DFT results

## Sc4Ga2O in I4/mmm, (100) surface, 10.4 Å film
r²SCAN results
calculated band gap: 0.00 eV

## AlGeSe in C2/m, #12
HSE06+D3(BJ) results
calculated band gap: 1.43 eV